cubic YCu₆O₈ in Fm3̄m, No. 225 | BEEF-vdW | D(E) averaged from about 0.4 eV below to about 0.4 eV above E_F: 0.453 states/eV per atom
SrMgCu2 in P63/mmc, neutral Cu vacancy, 32-atom cell | HSE06 hybrid DFT | D(E) averaged from about 0.4 eV below to about 0.4 eV above E_F: 0.423 states/eV per atom
EuHg in Pm-3m, neutral Hg vacancy, 32-atom cell | DFT (PBEsol) (remark: doubtful) | D(E) averaged from about 0.4 eV below to about 0.4 eV above E_F: 3.143 states/eV per atom
orthorhombic Co₅Al₆ in Immm, No. 71 | r2SCAN meta-GGA | D(E) averaged from about 0.4 eV below to about 0.4 eV above E_F: 0.397 states/eV per atom
hexagonal Hf₆CrSn₂ in P6̄2m, No. 189 | DFT-LDA | D(E) averaged from about 0.4 eV below to about 0.4 eV above E_F: 0.902 states/eV per atom
triclinic TaMoS₃Se in P1, No. 1, W on the Mo site (W_Mo) (next to 3 S and 3 Se), site fraction 1/4 | r²SCAN+rVV10 | D(E) averaged from about 0.4 eV below to about 0.4 eV above E_F: 0.467 states/eV per atom
tetragonal Ca₆LaTe₈ in I4/mmm, No. 139, neutral vacant Ca site (Va_Ca), 30-atom simulation cell | DFT (PBEsol) | D(E) averaged from about 0.4 eV below to about 0.4 eV above E_F: 0.614 states/eV per atom
triclinic Ge₂SbS₃ in P1̄, No. 2 | r2SCAN meta-GGA | D(E) averaged from about 0.4 eV below to about 0.4 eV above E_F: 0.185 states/eV per atom
tetragonal NpAu₂Si₂ in I4/mmm, No. 139 | MS-B86bl | D(E) averaged from about 0.4 eV below to about 0.4 eV above E_F: 1.021 states/eV per atom | degree of spin polarisation around E_F: 74.55 % | maximum spin magnetic moment on a single atom: 3.736 μB
Cu10Sn3 in P63/m, Ni substituting for Cu (site 2 of 4), 1 in 20 | DFT (PBEsol) (remark: doubtful) | D(E) averaged from about 0.4 eV below to about 0.4 eV above E_F: 0.266 states/eV per atom
tetragonal TaW₂Mo₂Si₁₀ in I4/mmm, No. 139, Sn on the Si site (Sn_Si) (next to 5 Si, 1 Ta and 4 W), doped with 10% tin | HSE06 hybrid DFT | D(E) averaged from about 0.4 eV below to about 0.4 eV above E_F: 0.152 states/eV per atom
rhombohedral B₁₃C₂, N on the B site (N_B) (next to 6 B), doped with 7.69% nitrogen | DFT-LDA | D(E) averaged from about 0.4 eV below to about 0.4 eV above E_F: 0.072 states/eV per atom